Ge(100)-(2×1), with one Br on each dimer atom, etch step (*Ge)2(*GeBr)GeBr + Br(g) → Ge-Br-Ge, with the radical bridging the two atoms whose bond has parted (Br• breaking the Ge-Ge dimer bond), 1.28 nm² cell / HSE06-D3(BJ)//r2SCAN+rVV10 (remark: this method missed its lab check on barriers; a barrierless path may exist; semilocal DFT tends to lower or remove radicals' barriers; the saddle may be that of another motion; without the halogen atom's spin-orbit coupling) / energy of the TS referenced to the separated reactants: -0.15 eV
Si$_2$N$_2$O (amorphous), reaction Si-N + H2S → Si-SH + H-N of one molecule with one Si-N bond, at one 1.73 Å bond picked as typical, with the attacked Si bonded to 1 O and 3 N, and the leaving N to 3 Si at angles of 108° and 111° to the bond / r2SCAN on r2SCAN+rVV10 geometries (remark: barely checked against measurements; a learned potential made the glass; probably about 0.2 eV too low, to judge by coupled cluster on molecules; the attacked bond doesn't fully break) / TS energy (relative to the isolated molecule and bare glass): 5.12 eV / reaction barrier measured from the molecule's most stable state beside the bond: 4.64 eV
AlN (amorphous), reaction Al-N + CH3OH → Al-OCH3 + H-N of one molecule with one Al-N bond, at one 1.9 Å bond picked for a low transition state, with the attacked Al bonded to 4 N, and the leaving N to 5 Al at angles of 85°, 96°, 104° and 133° to the bond / r2SCAN on r2SCAN+rVV10 geometries (remark: barely checked against measurements; a learned potential made the glass; other bonds change too; probably about 0.2 eV too low, to judge by coupled cluster on molecules; the search is unsure in glasses with a metal; the attacked bond doesn't fully break) / TS energy (relative to the isolated molecule and bare glass): 3.22 eV
WO$_3$ (amorphous), reaction W-O + HF → W-F + H-O of one molecule with one W-O bond, lowest found in a search over such bonds / PBE0-D3(BJ) on r2SCAN+rVV10 geometries (remark: barely checked against measurements; a learned potential made the glass; its cells are open ones, with large voids; probably about 0.2 eV too low, to judge by coupled cluster on molecules; the search is unsure in glasses with a metal; the molecule may have easier ways to react; the attacked bond doesn't fully break; a higher saddle may lie on the way) / TS energy (relative to the isolated molecule and bare glass): -0.31 eV
Zn$_2$SiO$_4$ (amorphous), reaction Si-O + H2 → Si-H + H-O of one molecule with one Si-O bond, mean over 3 typical bonds / rev-vdW-DF2 on r2SCAN+rVV10 geometries (remark: barely checked against measurements; a learned potential made the glass; probably about 0.2 eV too low, to judge by coupled cluster on molecules; the search is unsure in glasses with a metal; reducing the cations instead may be far more favourable; many such bonds gave no path; at some sites the attacked bond doesn't fully break; a higher saddle may lie on the way; at some sites a higher saddle may lie on the way) / TS energy (relative to the isolated molecule and bare glass): 1.95 eV / reaction barrier measured from the molecule's most stable state beside the bond: 1.85 eV
GeS$_2$ (amorphous), reaction Ge-S + H2 → Ge-H + H-S of one molecule with one Ge-S bond, at one 2.26 Å bond picked as typical, with the attacked Ge bonded to 4 S, and the leaving S to 2 Ge at an angle of 82° to the bond / rev-vdW-DF2 on r2SCAN+rVV10 geometries (remark: barely checked against measurements; a learned potential made the glass; probably about 0.2 eV too low, to judge by coupled cluster on molecules) / TS energy (relative to the isolated molecule and bare glass): 1.93 eV / reaction barrier measured from the molecule's most stable state beside the bond: 1.70 eV
amorphous Si$_{36}$O$_{75}$H$_6$ cell representing SiO$_2$ with one OH per six silicon atoms, reaction Si-O + CH3OH → Si-OCH3 + H-O of one molecule with one Si-O bond, at one 1.63 Å bond picked for a low transition state, with the attacked Si bonded to 4 O, and the leaving O to 2 Si at an angle of 136° to the bond / rev-vdW-DF2 on r2SCAN+rVV10 geometries (remark: barely checked against measurements; the glass is a bond-switching model; probably about 0.2 eV too low, to judge by coupled cluster on molecules) / TS energy (relative to the isolated molecule and bare glass): 0.43 eV
amorphous GeSe, reaction Ge-Se + H2 → Ge-H + H-Se of one molecule with one Ge-Se bond, at one 2.4 Å bond picked as typical, with the attacked Ge bonded to 2 Se and 2 Ge, and the leaving Se to 2 Ge at an angle of 96° to the bond / PBE0-D3(BJ) on r2SCAN+rVV10 geometries (remark: barely checked against measurements; a learned potential made the glass; probably about 0.2 eV too low, to judge by coupled cluster on molecules) / TS energy (relative to the isolated molecule and bare glass): 2.15 eV / reaction barrier measured from the molecule's most stable state beside the bond: 2.17 eV
hydrogenated amorphous Si network (H$_{12}$Si$_{108}$) in which 10% of the atoms are H, reaction Si-H + HBr → Si-Br + H2 of one molecule with one Si-H bond, mean over 2 typical bonds / rev-vdW-DF2 on r2SCAN+rVV10 geometries (remark: barely checked against measurements; a learned potential made the glass; some cells of the glass have a lower form; probably about 0.2 eV too low, to judge by coupled cluster on molecules; the molecule may have easier ways to react) / TS energy (relative to the isolated molecule and bare glass): 1.03 eV
amorphous SiCN:H with a hydrogen content of 21 at.% (simulation cell Si$_{46}$N$_{32}$C$_{26}$H$_{28}$), reaction Si-H + HCl → Si-Cl + H2 of one molecule with one Si-H bond, at one 1.5 Å bond picked as typical, with the attacked Si bonded to H at 1.50, C at 1.82, C at 1.84 and C at 1.88 Å, and the leaving H to 1 Si / rev-vdW-DF2 on r2SCAN+rVV10 geometries (remark: barely checked against measurements; the glass is a bond-switching model; other bonds change too; this glass's gap and easiest reactions may be those of defects; probably about 0.2 eV too low, to judge by coupled cluster on molecules) / TS energy (relative to the isolated molecule and bare glass): 1.14 eV / reaction barrier measured from the molecule's most stable state beside the bond: 0.48 eV
α-cristobalite SiO$_2$(101) with 4.9 single Si-OH groups per nm², reaction O-GaEt2* + O3 → O-GaEt(CH2CH2-OOOH)* (oxidant's insertion; following O-H* + GaEt3 → O-GaEt2* + C2H6; the grafted Ga is bonded to one O and one OH of the surface), 1.63 nm² cell / rev-vdW-DF2//r2SCAN+rVV10 (remark: not checked against measurements; a higher saddle may lie on the way; a lower path may exist; its electronic state is in doubt; one determinant describes ozone poorly) / apparent barrier referenced to separated reactants: -0.17 eV / E$_a$,rev: 1.77 eV
silicon-rich a-SiN:H ([H] = 13 at.%, cell composition Si$_{52}$N$_{56}$H$_{16}$), reaction Si-H + HCl → Si-Cl + H2 of one molecule with one Si-H bond, at one 1.5 Å bond picked for a low transition state and for a low product, with the attacked Si bonded to 1 H, 2 N and 1 Si, and the leaving H to 1 Si / r2SCAN+rVV10 (remark: barely checked against measurements; the glass is a bond-switching model; probably about 0.2 eV too low, to judge by coupled cluster on molecules) / TS energy (relative to the isolated molecule and bare glass): 0.17 eV / reaction barrier measured from the molecule's most stable state beside the bond: 0.55 eV
amorphous SiO_x (x = 1.5) in a supercell of composition Si$_{44}$O$_{66}$, reaction Si-O + HCl → Si-Cl + H-O of one molecule with one Si-O bond, at one 1.63 Å bond picked as typical, with the attacked Si bonded to 3 O and 1 Si, and the leaving O to 2 Si at an angle of 146° to the bond / PBE0-D3(BJ) on r2SCAN+rVV10 geometries (remark: barely checked against measurements; the glass is a bond-switching model; probably about 0.2 eV too low, to judge by coupled cluster on molecules; the attacked bond doesn't fully break) / TS energy (relative to the isolated molecule and bare glass): 1.35 eV / reaction barrier measured from the molecule's most stable state beside the bond: 1.16 eV
HfSiO$_4$ (amorphous), reaction Hf-O + CH3OH → Hf-OCH3 + H-O of one molecule with one Hf-O bond, at one 1.87 Å bond picked for a low product, with the attacked Hf bonded to 6 O, and the leaving O to 2 Hf at an angle of 149° to the bond / r2SCAN on r2SCAN+rVV10 geometries (remark: barely checked against measurements; a learned potential made the glass; other bonds change too; probably about 0.2 eV too low, to judge by coupled cluster on molecules; the search is unsure in glasses with a metal; the attacked bond doesn't fully break) / TS energy (relative to the isolated molecule and bare glass): 0.33 eV / reaction barrier measured from the molecule's most stable state beside the bond: 0.35 eV
Si(100)-(2×1), with one NH2 and one H on each dimer, and every NH2 on the same side of the row, etch step (*Si)2(*SiH)Si(NH2) + HCl(g) → (*Si)2(*SiH)SiCl + NH3(g) (HCl replacing NH2), 1.18 nm² cell / HSE06-D3(BJ)//r2SCAN+rVV10 with a ωB97M-V cluster correction (remark: r2SCAN+rVV10 missed its lab check on barriers; a higher saddle may lie on the way; the saddle covers only a later part of the step) / ΔE‡ measured from the separated reactants: -0.49 eV
Si0.5Ge0.5(100)-(2×1), with one Cl on each dimer atom, etch step (*Ge)2(*GeCl)SiCl + Cl(g) → (*Ge)2SiCl2 + *GeCl• (Cl• breaking the Si-Ge dimer bond, from the Si side), at a site where one Si atom starts bonded to Cl at 2.04, Ge at 2.38, Ge at 2.39, Ge at 2.46 Å, 1.22 nm² cell / r2SCAN+rVV10 (remark: this method missed its lab check on barriers; its electronic state is in doubt; one random arrangement of the alloy; semilocal DFT tends to lower or remove radicals' barriers; without the halogen atom's spin-orbit coupling) / energy of the TS referenced to the separated reactants: -1.60 eV
ZrSiO$_4$ (amorphous), reaction Si-O + NH3 → Si-NH2 + H-O of one molecule with one Si-O bond, at one 1.64 Å bond picked as typical, with the attacked Si bonded to 4 O, and the leaving O to 1 Si and 2 Zr at angles of 113° and 132° to the bond / r2SCAN+rVV10 (remark: barely checked against measurements; a learned potential made the glass; other bonds change too; probably about 0.2 eV too low, to judge by coupled cluster on molecules; the search is unsure in glasses with a metal) / TS energy (relative to the isolated molecule and bare glass): 1.99 eV
borophosphosilicate glass (BPSG) with 3 B and 2 P atoms per 14 Si atoms (Si$_{28}$B$_6$P$_4$O$_{75}$ cell), reaction B-O + CH3OH → B-OCH3 + H-O of one molecule with one B-O bond, at one 1.38 Å bond picked for a low transition state, with the attacked B bonded to 3 O, and the leaving O to 1 B and 1 Si at an angle of 127° to the bond / r2SCAN on r2SCAN+rVV10 geometries (remark: barely checked against measurements; the glass is a bond-switching model; probably about 0.2 eV too low, to judge by coupled cluster on molecules) / TS energy (relative to the isolated molecule and bare glass): 0.67 eV / reaction barrier measured from the molecule's most stable state beside the bond: 0.98 eV
non-crystalline SiOCN with 11 atom % H (represented by Si$_{40}$O$_{40}$N$_{18}$C$_{10}$H$_{14}$), reaction Si-C + HBr → Si-Br + H-C of one molecule with one Si-C bond, at one 2.03 Å bond picked for a low transition state, with the attacked Si bonded to 1 O, 1 N and 2 C, and the leaving C to 4 Si at angles of 99°, 115° and 116° to the bond / r2SCAN on r2SCAN+rVV10 geometries (remark: barely checked against measurements; the glass is a bond-switching model; probably about 0.2 eV too low, to judge by coupled cluster on molecules; the highest of 2 saddles) / TS energy (relative to the isolated molecule and bare glass): 1.07 eV / reaction barrier measured from the molecule's most stable state beside the bond: 1.30 eV
Na$_2$Si$_2$O$_5$ (amorphous), reaction Na-O + NH3 → Na-NH2 + H-O of one molecule with one Na-O bond, lowest found in a search over such bonds / r2SCAN+rVV10 (remark: barely checked against measurements; a learned potential made the glass; probably about 0.2 eV too low, to judge by coupled cluster on molecules; the search is unsure in glasses with a metal; includes a lasting rearrangement of the glass) / TS energy (relative to the isolated molecule and bare glass): 0.32 eV
amorphous As2Se3, reaction As-Se + HCl → As-Cl + H-Se of one molecule with one As-Se bond, mean over 3 typical bonds / rev-vdW-DF2 on r2SCAN+rVV10 geometries (remark: barely checked against measurements; a learned potential made the glass; probably about 0.2 eV too low, to judge by coupled cluster on molecules; many such bonds gave no path; at some sites it includes a lasting rearrangement of the glass; at some sites a higher saddle may lie on the way) / TS energy (relative to the isolated molecule and bare glass): 0.78 eV
amorphous La2Si2O7, reaction La-O + NH3 → La-NH2 + H-O of one molecule with one La-O bond, lowest found in a search over such bonds / r2SCAN+rVV10 (remark: barely checked against measurements; a learned potential made the glass; probably about 0.2 eV too low, to judge by coupled cluster on molecules; the search is unsure in glasses with a metal; the attacked bond doesn't fully break) / TS energy (relative to the isolated molecule and bare glass): -0.10 eV
Hf$_2$Si$_2$O$_5$N$_2$ (amorphous), reaction Si-O + NH3 → Si-NH2 + H-O of one molecule with one Si-O bond, at one 1.59 Å bond picked for a low transition state, with the attacked Si bonded to 3 O and 1 N, and the leaving O to 1 Si and 1 Hf at an angle of 132° to the bond / r2SCAN on r2SCAN+rVV10 geometries (remark: barely checked against measurements; a learned potential made the glass; other bonds change too; probably about 0.2 eV too low, to judge by coupled cluster on molecules; the search is unsure in glasses with a metal; the highest of 3 saddles) / TS energy (relative to the isolated molecule and bare glass): 0.79 eV